compound; symmetry; functional; energy of formation [eV/atom]
tetragonal MoPt₅Si; P4/mmm; r2SCAN; -0.45